When mode I cleavage on (210) in cubic Cu (copper) (space group Fm-3m) (cleaved between atomic layers spaced 0.80 Å apart) is calculated with r2SCAN, the energy per unit area to pull the two half-crystals rigidly apart by 1.4 Å is 2.550 J/m², the energy per unit area to pull the two half-crystals rigidly apart by 1.9 Å is 3.150 J/m², the energy per unit area to pull the two half-crystals rigidly apart by 2.6 Å is 3.608 J/m², the energy per unit area to pull the two half-crystals rigidly apart by 3.6 Å is 3.855 J/m² and the unrelaxed cleavage energy at full separation is 3.939 J/m². We ran r2SCAN on (100) cleavage with As replacing Si atoms at the fracture plane in cubic Si (elemental silicon) (space group Fd-3m) (1.69 As atoms/nm² (1 per 4 primitive surface cells), charge-neutral supercell, cleaved between atomic layers 1.36 Å apart) and found that its unrelaxed cleavage energy at full separation is 4.259 J/m². When (111) cleavage with Mg replacing Al atoms at the fracture plane in cubic Al (aluminium) (space group Fm-3m) (3.63 Mg atoms/nm² (1 per 4 primitive surface cells), charge-neutral supercell, cleaved between atomic layers 2.30 Å apart) is calculated with r2SCAN, the energy per unit area to pull the two half-crystals rigidly apart by 0.25 Å is 0.147 J/m², the energy per unit area to pull the two half-crystals rigidly apart by 0.45 Å is 0.378 J/m², the energy per unit area to pull the two half-crystals rigidly apart by 0.49 Å is 0.428 J/m², the energy per unit area to pull the two half-crystals rigidly apart by 0.65 Å is 0.624 J/m², the energy per unit area to pull the two half-crystals rigidly apart by 0.9 Å is 0.893 J/m² and the energy per unit area to pull the two half-crystals rigidly apart by 1.4 Å is 1.270 J/m².